Computed values

Q: What does r2SCAN give for AgGe2SiP4 in Fmm2?
A: The volume per atom is 20.3 Å³ per atom.